Relaxed structures from a DFT study of the C40 VSi2(0001) / 7 O atoms per nm² / C40 VSi2(0001) junction

They can include metastable forms and reference structures, such as a clean host or a free molecule. Learned potentials proposed many of the starting structures, and made any amorphous part.

The stack (O5Si78V39), relaxed in r2SCAN under constraints:
122
Lattice="9.0595 0 0 -4.5298 7.8458 0 0 0 35" pbc="T T F"
Si 3.397 0.685 6.5
Si 7.927 0.685 6.5
V 1.132 1.961 6.5
V 5.662 1.961 6.5
Si -1.132 3.238 6.5
Si 3.397 3.238 6.5
Si 1.132 4.608 6.5
Si 5.662 4.608 6.5
V -1.132 5.884 6.5
V 3.397 5.884 6.5
Si -3.397 7.161 6.5
Si 1.132 7.161 6.5
V 2.265 0 8.609
V 6.795 0 8.609
Si -0.027 1.323 8.609
Si 4.503 1.323 8.609
Si 2.292 2.6 8.609
Si 6.822 2.6 8.609
V 0 3.923 8.609
V 4.53 3.923 8.609
Si -2.292 5.246 8.609
Si 2.238 5.246 8.609
Si 0.027 6.523 8.609
Si 4.557 6.523 8.609
Si 6.858 1.307 10.705
Si 4.541 2.583 10.664
V -2.26 3.923 10.667
V 2.287 3.932 10.735
Si -0.048 5.265 10.672
Si 4.564 5.25 10.672
Si 2.217 6.536 10.699
V 4.517 7.826 10.749
V 4.523 0.011 10.782
Si 2.281 1.327 10.764
Si -0.004 2.596 10.751
Si -2.313 6.537 10.756
V 5.715 1.909 12.736
Si 1.063 4.646 12.707
V 3.397 5.91 12.7
Si 3.604 3.204 12.818
Si -1.177 3.261 12.801
Si 5.624 4.536 12.752
Si 3.327 0.724 12.947
Si 7.96 0.721 12.936
V 1.101 2.012 12.932
V -1.164 5.87 12.877
Si 1.104 7.07 12.888
Si -3.442 7.195 12.944
O 1.38 3.859 14.232
O 5.684 1.636 14.658
O 3.693 3.185 14.688
O 3.033 5.687 14.685
Si -2.596 5.358 14.826
V 6.743 0.002 15.084
Si 0.014 1.281 15.149
Si -0.093 6.55 15.145
V -2.263 7.824 15.124
Si 4.505 6.501 15.2
Si 4.135 1.579 15.289
V -0.307 3.896 15.331
Si 2.574 4.21 15.42
O -2.163 3.892 15.527
Si 2.206 1.428 17.185
V 4.476 0.038 17.317
Si -0.082 2.56 17.347
Si 0.02 5.284 17.343
Si -2.357 6.545 17.288
V 4.428 7.796 17.293
Si 6.725 1.333 17.361
Si 4.454 5.168 17.375
Si 2.168 6.521 17.36
Si 4.511 2.677 17.481
V 6.766 3.908 17.454
V 2.164 3.96 17.608
Si 3.309 0.698 19.412
Si -3.468 7.172 19.437
Si 7.864 0.676 19.451
V 1.079 1.977 19.477
V 5.609 1.96 19.546
Si -1.184 3.233 19.51
Si 5.599 4.62 19.526
V -1.222 5.897 19.461
V 3.323 5.89 19.518
Si 1.056 7.199 19.466
Si 3.338 3.234 19.566
Si 1.027 4.653 19.551
V 2.193 0.01 21.59
V 6.723 0.013 21.601
Si -0.096 1.323 21.593
Si 4.413 1.321 21.599
Si 2.2 2.603 21.621
Si 6.757 2.608 21.619
V -0.072 3.93 21.619
V 4.467 3.936 21.627
Si -2.347 5.263 21.609
Si 2.175 5.262 21.62
Si -0.051 6.54 21.592
Si 4.5 6.54 21.598
V 4.46 0.01 23.716
V 8.99 0.01 23.716
Si 2.222 1.333 23.716
Si 6.752 1.333 23.716
Si -0.096 2.61 23.716
Si 4.433 2.61 23.716
V 2.195 3.933 23.716
V 6.725 3.933 23.716
Si -0.042 5.256 23.716
Si 4.487 5.256 23.716
Si -2.361 6.532 23.716
Si 2.168 6.532 23.716
Si 3.328 0.695 25.824
Si 7.858 0.695 25.824
V 1.063 1.971 25.824
V 5.593 1.971 25.824
Si -1.202 3.248 25.824
Si 3.328 3.248 25.824
Si 1.063 4.618 25.824
Si 5.593 4.618 25.824
V -1.202 5.894 25.824
V 3.328 5.894 25.824
Si -3.467 7.171 25.824
Si 1.063 7.171 25.824

The stack (O5Si78V39), relaxed in r2SCAN under constraints:
122
Lattice="9.0595 0 0 -4.5298 7.8458 0 0 0 35" pbc="T T F"
Si 3.397 0.685 6.5
Si 7.927 0.685 6.5
V 1.132 1.961 6.5
V 5.662 1.961 6.5
Si -1.132 3.238 6.5
Si 3.397 3.238 6.5
Si 1.132 4.608 6.5
Si 5.662 4.608 6.5
V -1.132 5.884 6.5
V 3.397 5.884 6.5
Si -3.397 7.161 6.5
Si 1.132 7.161 6.5
V 2.265 0 8.609
V 6.795 0 8.609
Si -0.027 1.323 8.609
Si 4.503 1.323 8.609
Si 2.292 2.6 8.609
Si 6.822 2.6 8.609
V 0 3.923 8.609
V 4.53 3.923 8.609
Si -2.292 5.246 8.609
Si 2.238 5.246 8.609
Si 0.027 6.523 8.609
Si 4.557 6.523 8.609
Si 2.284 1.32 10.747
Si 6.828 1.322 10.715
Si -0.012 2.596 10.738
Si 4.529 2.584 10.685
V -2.251 3.92 10.685
Si 0.031 5.234 10.73
Si 4.544 5.246 10.685
Si -2.279 6.524 10.703
Si 2.22 6.539 10.702
V -0.017 7.843 10.742
V 4.527 7.843 10.713
V 2.282 3.932 10.752
Si 5.611 4.54 12.741
Si 7.939 0.706 12.836
V 5.668 1.884 12.804
Si -1.183 3.226 12.832
Si 3.473 3.214 12.805
V -1.171 5.826 12.81
V 3.387 5.961 12.768
Si -3.362 7.181 12.785
Si 3.375 0.716 12.927
V 1.131 1.974 12.913
Si 1.112 4.579 12.868
Si 1.097 7.135 12.86
O 3.366 3.672 14.495
O 3.282 6.084 14.646
O -1.138 5.683 14.73
Si 6.807 2.613 14.921
Si 0.01 1.144 15.034
V -0.072 3.863 14.968
V 2.311 7.777 14.954
Si 4.516 1.041 15.061
V -2.284 7.59 15.063
Si 2.195 2.565 15.155
Si 4.373 4.933 15.241
Si 0.265 6.477 15.25
O -3.488 6.1 15.485
O 5.619 3.681 15.618
Si 5.715 0.737 17.228
V -1.108 2.026 17.177
Si 1.174 3.378 17.185
Si 1.182 0.709 17.264
V 3.392 1.921 17.293
Si 5.685 3.273 17.343
Si -1.063 7.242 17.326
Si 3.359 7.281 17.345
Si -1.05 4.595 17.365
Si 3.407 4.605 17.37
V 1.171 5.92 17.403
V -3.301 6.07 17.35
Si 4.57 1.345 19.428
Si 0.031 1.358 19.402
Si 2.311 2.713 19.395
Si 6.874 2.711 19.446
V 4.607 3.999 19.445
V 2.3 0.064 19.464
V 6.825 0.09 19.472
V 0.069 4.001 19.471
Si -2.202 5.262 19.48
Si 2.31 5.278 19.472
Si 0.056 6.651 19.465
Si 4.568 6.661 19.46
Si 3.419 3.348 21.545
Si 3.473 0.712 21.555
Si 8.011 0.713 21.554
V 1.185 2.032 21.554
V 5.715 2.03 21.569
Si -1.104 3.352 21.564
Si 1.211 4.628 21.571
Si 5.737 4.626 21.568
V -1.077 5.951 21.572
V 3.453 5.952 21.565
Si -3.366 7.275 21.565
Si 1.162 7.282 21.57
Si 1.157 0.708 23.669
Si 5.687 0.708 23.669
V -1.08 2.031 23.669
V 3.449 2.031 23.669
Si 1.211 3.354 23.669
Si 5.741 3.354 23.669
Si -1.107 4.631 23.669
Si 3.422 4.631 23.669
V -3.345 5.954 23.669
V 1.184 5.954 23.669
Si -1.053 7.277 23.669
Si 3.476 7.277 23.669
V 2.317 0.069 25.778
V 6.847 0.069 25.778
Si 0.052 1.346 25.778
Si 4.582 1.346 25.778
Si 2.317 2.716 25.778
Si 6.847 2.716 25.778
V 0.052 3.992 25.778
V 4.582 3.992 25.778
Si -2.213 5.269 25.778
Si 2.317 5.269 25.778
Si 0.052 6.639 25.778
Si 4.582 6.639 25.778

The stack (O5Si78V39), relaxed in r2SCAN under constraints:
122
Lattice="9.0595 0 0 -4.5298 7.8458 0 0 0 35" pbc="T T F"
Si 3.397 0.685 6.5
Si 7.927 0.685 6.5
V 1.132 1.961 6.5
V 5.662 1.961 6.5
Si -1.132 3.238 6.5
Si 3.397 3.238 6.5
Si 1.132 4.608 6.5
Si 5.662 4.608 6.5
V -1.132 5.884 6.5
V 3.397 5.884 6.5
Si -3.397 7.161 6.5
Si 1.132 7.161 6.5
V 2.265 0 8.609
V 6.795 0 8.609
Si -0.027 1.323 8.609
Si 4.503 1.323 8.609
Si 2.292 2.6 8.609
Si 6.822 2.6 8.609
V 0 3.923 8.609
V 4.53 3.923 8.609
Si -2.292 5.246 8.609
Si 2.238 5.246 8.609
Si 0.027 6.523 8.609
Si 4.557 6.523 8.609
V 4.525 0.005 10.705
Si 2.277 1.328 10.737
Si 6.808 1.333 10.712
Si -0.018 2.598 10.743
Si 4.502 2.6 10.724
V -2.259 3.923 10.716
V 2.274 3.922 10.708
Si 0.026 5.237 10.711
Si 4.564 5.239 10.72
Si -2.289 6.532 10.714
Si 2.242 6.521 10.709
V 4.527 7.842 10.699
Si 3.416 0.7 12.821
Si 7.901 0.663 12.779
V 5.661 1.949 12.837
Si 1.147 4.606 12.811
V -1.14 5.861 12.796
V 3.399 5.891 12.8
Si -3.42 7.133 12.821
Si 1.114 7.147 12.805
V 1.141 1.962 12.925
Si -1.158 3.225 12.857
Si 3.433 3.27 12.85
Si 5.654 4.604 12.872
V 6.73 0 14.842
V -2.253 7.79 14.821
Si -0.13 1.224 14.92
V -0.086 4.035 14.934
Si 2.303 5.268 14.922
Si 2.356 2.655 14.976
Si -2.269 5.236 15.017
Si -0.044 6.54 14.955
Si 4.504 1.324 15.063
Si 6.757 2.58 15.084
V 4.551 3.967 15.089
Si 4.496 6.556 15.064
O 2.086 2.677 16.63
O 0.007 1.283 16.681
O -0.252 3.861 16.827
O -2.393 7.833 16.816
Si 1.149 7.381 16.933
Si 5.792 4.569 17.3
V -0.85 5.67 17.344
V 5.624 1.939 17.355
Si -1.015 2.494 17.408
Si 3.438 3.243 17.424
V 3.43 5.816 17.367
Si -4.015 7.64 17.493
Si 3.58 0.529 17.568
O 1.339 5.832 17.596
Si 5.781 0.559 19.469
Si 1.212 3.152 19.548
Si 5.692 3.247 19.475
Si -1.001 4.392 19.516
Si 3.45 4.461 19.512
V -3.346 5.824 19.51
V 1.214 5.755 19.537
Si -1.098 7.074 19.539
Si 3.439 7.221 19.471
Si 1.17 0.664 19.592
V 3.503 1.897 19.61
V 7.942 1.893 19.687
Si 4.64 2.508 21.647
V -2.181 3.828 21.634
Si 0.045 5.156 21.648
Si 4.579 5.172 21.627
Si -2.177 6.415 21.642
Si 2.363 6.42 21.641
V 0.068 7.741 21.625
Si 2.33 1.235 21.679
Si 6.819 1.223 21.674
Si 0.122 2.513 21.68
V 2.348 3.839 21.678
V -4.467 7.749 21.652
Si 0.094 1.23 23.758
Si 4.624 1.23 23.758
Si 2.305 2.506 23.758
Si 6.835 2.506 23.758
V 0.067 3.829 23.758
V 4.597 3.829 23.758
Si -2.171 5.153 23.758
Si 2.359 5.153 23.758
Si 0.04 6.429 23.758
Si 4.57 6.429 23.758
V -2.198 7.752 23.758
V 2.332 7.752 23.758
Si 1.2 0.592 25.867
Si 5.729 0.592 25.867
V -1.065 1.868 25.867
V 3.464 1.868 25.867
Si 1.2 3.145 25.867
Si 5.729 3.145 25.867
Si -1.065 4.514 25.867
Si 3.464 4.514 25.867
V -3.33 5.791 25.867
V 1.2 5.791 25.867
Si -1.065 7.067 25.867
Si 3.464 7.067 25.867

The stack (O5Si78V39), relaxed in r2SCAN under constraints:
122
Lattice="9.0595 0 0 -4.5298 7.8458 0 0 0 35" pbc="T T F"
Si 3.397 0.685 6.5
Si 7.927 0.685 6.5
V 1.132 1.961 6.5
V 5.662 1.961 6.5
Si -1.132 3.238 6.5
Si 3.397 3.238 6.5
Si 1.132 4.608 6.5
Si 5.662 4.608 6.5
V -1.132 5.884 6.5
V 3.397 5.884 6.5
Si -3.397 7.161 6.5
Si 1.132 7.161 6.5
V 2.265 0 8.609
V 6.795 0 8.609
Si -0.027 1.323 8.609
Si 4.503 1.323 8.609
Si 2.292 2.6 8.609
Si 6.822 2.6 8.609
V 0 3.923 8.609
V 4.53 3.923 8.609
Si -2.292 5.246 8.609
Si 2.238 5.246 8.609
Si 0.027 6.523 8.609
Si 4.557 6.523 8.609
Si 2.287 1.32 10.718
Si 6.846 1.309 10.703
Si -0.028 2.605 10.731
Si 4.519 2.595 10.673
V -2.254 3.923 10.694
Si 4.568 5.252 10.674
Si -2.292 6.524 10.747
Si 2.217 6.53 10.691
V 4.524 7.835 10.725
V 4.533 0.013 10.757
V 2.265 3.921 10.758
Si 0.016 5.241 10.756
V 5.688 1.948 12.736
V 3.376 5.9 12.69
V 1.108 1.924 12.823
Si 3.544 3.272 12.838
Si 5.618 4.54 12.777
Si 3.338 0.693 12.857
Si 7.927 0.709 12.903
Si -1.153 3.236 12.865
Si 1.114 4.615 12.946
V -1.158 5.9 12.896
Si -3.468 7.148 12.903
Si 1.106 7.077 12.859
O 5.53 1.691 14.618
O 3.462 3.272 14.64
O 1.068 1.875 14.709
O 3.135 5.914 14.707
Si -2.533 5.369 14.841
V 2.214 0.097 15.109
V 6.685 0.077 15.119
Si -0.075 6.589 15.13
V -0.027 3.892 15.163
Si 2.425 4.471 15.336
Si -0.457 1.466 15.386
Si 4.035 1.709 15.352
Si 4.618 6.551 15.358
O -2.057 3.971 15.571
V 4.473 0.063 17.336
Si 2.209 1.428 17.333
Si 6.731 1.382 17.334
Si 0.03 5.345 17.343
Si -2.334 6.604 17.318
V 8.997 0.018 17.395
Si -0.051 2.654 17.43
Si 4.438 5.195 17.397
Si 2.181 6.575 17.388
Si 4.501 2.728 17.474
V 6.758 3.963 17.457
V 2.165 4.004 17.585
Si 3.331 0.733 19.457
Si 7.856 0.731 19.485
V 1.076 2.007 19.544
V 5.61 2.011 19.545
Si -1.193 3.279 19.541
Si 5.602 4.666 19.545
V -1.209 5.927 19.488
V 3.326 5.934 19.539
Si -3.457 7.203 19.488
Si 1.059 7.235 19.487
Si 3.335 3.274 19.577
Si 1.044 4.685 19.557
V 2.2 0.053 21.618
V 6.724 0.051 21.624
Si -0.098 1.362 21.628
Si 4.427 1.366 21.624
Si 6.752 2.649 21.644
V -0.068 3.972 21.64
V 4.47 3.977 21.648
Si -2.344 5.304 21.634
Si 2.178 5.3 21.641
Si -0.043 6.579 21.617
Si 4.498 6.58 21.627
Si 2.214 2.647 21.65
V 4.465 0.051 23.741
V 8.994 0.051 23.741
Si 2.227 1.374 23.741
Si 6.757 1.374 23.741
Si -0.092 2.65 23.741
Si 4.438 2.65 23.741
V 2.2 3.973 23.741
V 6.73 3.973 23.741
Si -0.038 5.297 23.741
Si 4.492 5.297 23.741
Si -2.357 6.573 23.741
Si 2.173 6.573 23.741
Si 3.332 0.736 25.85
Si 7.862 0.736 25.85
V 1.067 2.012 25.85
V 5.597 2.012 25.85
Si -1.198 3.288 25.85
Si 3.332 3.288 25.85
Si 1.067 4.658 25.85
Si 5.597 4.658 25.85
V -1.198 5.935 25.85
V 3.332 5.935 25.85
Si -3.462 7.211 25.85
Si 1.067 7.211 25.85

The stack (O5Si78V39), relaxed in r2SCAN under constraints:
122
Lattice="9.0595 0 0 -4.5298 7.8458 0 0 0 35" pbc="T T F"
Si 3.397 0.685 6.5
Si 7.927 0.685 6.5
V 1.132 1.961 6.5
V 5.662 1.961 6.5
Si -1.132 3.238 6.5
Si 3.397 3.238 6.5
Si 1.132 4.608 6.5
Si 5.662 4.608 6.5
V -1.132 5.884 6.5
V 3.397 5.884 6.5
Si -3.397 7.161 6.5
Si 1.132 7.161 6.5
V 2.265 0 8.609
V 6.795 0 8.609
Si -0.027 1.323 8.609
Si 4.503 1.323 8.609
Si 2.292 2.6 8.609
Si 6.822 2.6 8.609
V 0 3.923 8.609
V 4.53 3.923 8.609
Si -2.292 5.246 8.609
Si 2.238 5.246 8.609
Si 0.027 6.523 8.609
Si 4.557 6.523 8.609
Si 2.282 1.327 10.707
Si 6.829 1.32 10.708
Si -0.028 2.606 10.743
Si 4.512 2.582 10.687
V -2.248 3.925 10.708
V 2.258 3.919 10.706
Si 0.039 5.232 10.75
Si 4.556 5.243 10.72
Si -2.261 6.513 10.709
Si 2.224 6.534 10.696
V 0.007 7.842 10.717
V 4.531 7.839 10.743
Si 3.391 0.681 12.802
Si 7.934 0.81 12.834
V 5.687 1.928 12.772
V 1.15 1.965 12.834
Si 3.431 3.278 12.765
Si 5.658 4.518 12.821
V -1.112 5.886 12.833
V 3.358 5.959 12.774
Si -3.296 7.202 12.789
Si -1.139 3.323 12.9
Si 1.184 4.629 12.921
Si 1.111 7.143 12.856
O 3.63 6.387 14.602
Si 4.603 1.043 14.822
Si 2.32 3.277 14.859
Si 4.74 5.104 14.88
V 2.33 7.816 14.93
Si 0.126 1.303 15.049
Si 6.878 2.634 14.955
V 0.047 3.852 15.021
V -2.202 7.799 14.986
Si 0.024 6.409 15.081
O 3.246 1.926 15.49
O 5.63 3.618 15.644
O -3.195 6.094 15.568
O 3.434 4.353 15.704
Si 5.669 0.693 17.198
V -1.113 1.984 17.199
Si 1.148 0.681 17.328
Si 1.14 3.307 17.268
Si -1.073 4.592 17.345
Si -1.069 7.25 17.316
Si 5.732 3.225 17.372
Si 3.295 4.716 17.419
V 1.106 5.919 17.415
V -3.313 6.05 17.449
Si 3.357 7.228 17.351
V 3.38 1.916 17.513
Si 0.002 1.34 19.449
V 4.558 3.97 19.412
V 2.28 0.065 19.521
V 6.805 0.053 19.497
Si 4.583 1.305 19.507
Si 2.263 2.714 19.498
Si 6.851 2.679 19.49
V 0.029 3.987 19.504
Si -2.226 5.23 19.502
Si 2.25 5.275 19.54
Si 0.015 6.624 19.493
Si 4.533 6.644 19.519
Si 3.444 0.696 21.607
Si 7.976 0.69 21.598
V 1.154 2.006 21.612
V 5.69 2.012 21.623
Si -1.137 3.334 21.608
Si 3.406 3.332 21.591
Si 1.173 4.601 21.62
Si 5.699 4.607 21.594
V -1.11 5.929 21.614
V 3.417 5.936 21.623
Si -3.394 7.251 21.613
Si 1.133 7.259 21.608
Si 1.127 0.686 23.716
Si 5.656 0.686 23.716
V -1.111 2.009 23.716
V 3.419 2.009 23.716
Si 1.181 3.332 23.716
Si 5.71 3.332 23.716
Si -1.138 4.609 23.716
Si 3.392 4.609 23.716
V -3.376 5.932 23.716
V 1.154 5.932 23.716
Si -1.084 7.255 23.716
Si 3.446 7.255 23.716
V 2.286 0.048 25.824
V 6.816 0.048 25.824
Si 0.021 1.324 25.824
Si 4.551 1.324 25.824
Si 2.286 2.694 25.824
Si 6.816 2.694 25.824
V 0.021 3.971 25.824
V 4.551 3.971 25.824
Si -2.244 5.247 25.824
Si 2.286 5.247 25.824
Si 0.021 6.617 25.824
Si 4.551 6.617 25.824

The stack (O5Si84V42), relaxed in r2SCAN under constraints:
131
Lattice="9.0595 0 0 -4.5298 7.8458 0 0 0 35" pbc="T T F"
Si 3.397 0.685 6.5
Si 7.927 0.685 6.5
V 1.132 1.961 6.5
V 5.662 1.961 6.5
Si -1.132 3.238 6.5
Si 3.397 3.238 6.5
Si 1.132 4.608 6.5
Si 5.662 4.608 6.5
V -1.132 5.884 6.5
V 3.397 5.884 6.5
Si -3.397 7.161 6.5
Si 1.132 7.161 6.5
V 2.265 0 8.609
V 6.795 0 8.609
Si -0.027 1.323 8.609
Si 4.503 1.323 8.609
Si 2.292 2.6 8.609
Si 6.822 2.6 8.609
V 0 3.923 8.609
V 4.53 3.923 8.609
Si -2.292 5.246 8.609
Si 2.238 5.246 8.609
Si 0.027 6.523 8.609
Si 4.557 6.523 8.609
V 4.532 0.002 10.72
Si 2.299 1.324 10.715
Si 6.823 1.322 10.714
Si -0.018 2.596 10.7
Si 4.505 2.597 10.713
V 2.267 3.921 10.703
V 6.789 3.927 10.703
Si 4.558 5.249 10.732
Si 0.016 5.252 10.713
Si -2.291 6.521 10.724
Si 2.251 6.519 10.722
V -4.525 7.845 10.718
Si 3.373 0.669 12.844
Si 7.921 0.678 12.835
V 1.125 1.952 12.808
V 5.664 1.967 12.823
Si -1.135 3.234 12.77
Si 3.406 3.25 12.811
Si 1.143 4.611 12.786
Si 5.668 4.612 12.849
V -1.14 5.873 12.846
Si 1.137 7.179 12.819
V 3.41 5.899 12.861
Si -3.384 7.17 12.858
V -0.02 3.911 14.808
Si 4.57 1.345 14.871
Si 2.177 2.715 14.878
Si 6.835 2.698 14.911
V 4.473 3.926 14.944
Si 2.228 5.241 14.949
Si 0.037 6.419 14.923
V 2.308 0.04 15.03
Si -0.004 1.258 14.972
Si 4.582 6.573 15.014
V 2.24 7.822 14.98
Si -2.36 5.191 15.135
V 3.416 2.079 16.924
V 4.548 0 16.979
O 2.497 0.146 16.958
O 6.666 0.055 16.976
Si 6.185 1.757 16.979
Si 0.889 2.265 16.988
O 0.028 3.748 16.98
O 4.307 3.936 16.982
O -2.117 5.212 16.976
Si -0.431 5.366 17.004
Si 3.547 5.503 17.037
V 2.292 0.039 18.887
Si -2.364 5.19 18.881
Si 4.595 6.626 18.907
V 6.724 0.015 18.99
Si -0.06 1.229 18.961
V 4.452 3.872 19.019
Si 2.14 5.169 18.981
Si 4.545 1.399 19.097
Si 2.228 2.647 19.088
Si 6.765 2.724 19.05
Si -0.093 6.456 19.068
V -0.045 3.89 19.17
Si 1.096 0.683 21.105
V 7.889 1.957 21.134
Si -1.222 4.633 21.149
Si 3.342 4.613 21.123
V 1.075 5.885 21.145
V 5.598 5.879 21.14
Si 3.36 7.131 21.082
Si -1.211 7.189 21.132
Si 5.633 0.668 21.153
V 3.355 1.955 21.196
Si 1.079 3.221 21.19
Si 5.597 3.237 21.168
Si 2.245 6.523 23.246
Si 2.177 1.314 23.264
Si 6.727 1.316 23.257
Si -0.035 2.591 23.265
Si 4.507 2.596 23.274
V 2.217 3.919 23.268
V 6.741 3.923 23.268
Si -0.081 5.241 23.253
Si 4.451 5.244 23.251
Si -2.297 6.518 23.254
V -0.052 7.84 23.254
V 4.477 7.839 23.251
Si -0.024 1.318 25.364
Si 4.506 1.318 25.364
Si 2.187 2.595 25.364
Si 6.717 2.595 25.364
V -0.051 3.918 25.364
V 4.479 3.918 25.364
Si -2.289 5.241 25.364
Si 2.241 5.241 25.364
Si -0.078 6.518 25.364
Si 4.452 6.518 25.364
V -2.316 7.841 25.364
V 2.214 7.841 25.364
Si 1.082 0.68 27.472
Si 5.612 0.68 27.472
V 3.347 1.957 27.472
V 7.876 1.957 27.472
Si 1.082 3.233 27.472
Si 5.612 3.233 27.472
Si -1.183 4.603 27.472
Si 3.347 4.603 27.472
V 1.082 5.88 27.472
V 5.612 5.88 27.472
Si -1.183 7.156 27.472
Si 3.347 7.156 27.472

The stack (O5Si78V39), relaxed in r2SCAN under constraints:
122
Lattice="9.0595 0 0 -4.5298 7.8458 0 0 0 35" pbc="T T F"
Si 3.397 0.685 6.5
Si 7.927 0.685 6.5
V 1.132 1.961 6.5
V 5.662 1.961 6.5
Si -1.132 3.238 6.5
Si 3.397 3.238 6.5
Si 1.132 4.608 6.5
Si 5.662 4.608 6.5
V -1.132 5.884 6.5
V 3.397 5.884 6.5
Si -3.397 7.161 6.5
Si 1.132 7.161 6.5
V 2.265 0 8.609
V 6.795 0 8.609
Si -0.027 1.323 8.609
Si 4.503 1.323 8.609
Si 2.292 2.6 8.609
Si 6.822 2.6 8.609
V 0 3.923 8.609
V 4.53 3.923 8.609
Si -2.292 5.246 8.609
Si 2.238 5.246 8.609
Si 0.027 6.523 8.609
Si 4.557 6.523 8.609
V 4.512 0.001 10.74
Si 2.296 1.33 10.736
Si 6.799 1.336 10.74
Si -0.01 2.591 10.709
Si 4.491 2.599 10.733
V -2.247 3.924 10.716
V 2.251 3.921 10.709
Si 0.035 5.231 10.734
Si 4.513 5.242 10.655
Si -2.287 6.533 10.704
Si 2.218 6.531 10.708
V 4.514 7.837 10.72
Si 5.68 4.693 12.684
V 3.42 5.902 12.746
Si 7.933 0.726 12.827
Si -1.057 3.223 12.799
Si 3.33 3.269 12.832
V -1.124 5.897 12.8
Si -3.382 7.196 12.816
Si 3.382 0.688 12.895
V 1.138 1.971 12.875
V 5.637 1.991 12.909
Si 1.194 4.637 12.891
Si 1.116 7.191 12.856
O 5.7 3.83 14.305
O -1.111 5.737 14.722
O 3.186 6.16 14.687
Si 4.443 5.086 14.799
V -0.051 3.935 14.939
V 6.833 0.023 14.974
Si 0.029 1.145 15.022
Si 4.492 1.152 15.034
Si 2.099 2.585 15.046
Si 6.949 2.676 14.952
V -2.291 7.618 15.052
Si 0.24 6.598 15.279
O -3.475 6.033 15.512
O 3.79 4.116 15.972
V -1.096 2.173 17.149
V 3.463 2.152 17.143
Si 1.203 0.807 17.242
Si 5.735 0.799 17.187
Si 1.155 3.497 17.191
Si -1.084 7.379 17.325
Si 3.418 7.378 17.302
Si -1.029 4.752 17.362
Si 3.356 4.88 17.446
V -3.284 6.128 17.403
V 1.17 6.053 17.434
Si 5.786 3.378 17.474
Si 0.057 1.483 19.4
Si 4.576 1.488 19.401
Si 2.324 2.852 19.379
V 2.307 0.193 19.454
V 6.836 0.206 19.453
Si 6.907 2.812 19.481
V 0.078 4.118 19.483
V 4.59 4.135 19.455
Si -2.189 5.39 19.499
Si 2.281 5.415 19.541
Si 0.052 6.791 19.47
Si 4.573 6.784 19.483
Si 3.481 0.848 21.554
Si 8.02 0.839 21.557
V 1.188 2.164 21.568
V 5.714 2.161 21.567
Si -1.098 3.487 21.583
Si 3.415 3.474 21.553
Si 1.204 4.75 21.594
Si 5.738 4.755 21.573
V -1.069 6.085 21.582
V 3.459 6.087 21.591
Si -3.354 7.416 21.572
Si 1.17 7.419 21.572
Si 1.165 0.839 23.679
Si 5.695 0.839 23.679
V -1.073 2.162 23.679
V 3.457 2.162 23.679
Si 1.219 3.486 23.679
Si 5.749 3.486 23.679
Si -1.1 4.762 23.679
Si 3.43 4.762 23.679
V -3.338 6.085 23.679
V 1.192 6.085 23.679
Si -1.046 7.408 23.679
Si 3.484 7.408 23.679
V 2.324 0.201 25.788
V 6.854 0.201 25.788
Si 0.06 1.477 25.788
Si 4.589 1.477 25.788
Si 2.324 2.847 25.788
Si 6.854 2.847 25.788
V 0.06 4.124 25.788
V 4.589 4.124 25.788
Si -2.205 5.4 25.788
Si 2.324 5.4 25.788
Si 0.06 6.77 25.788
Si 4.589 6.77 25.788
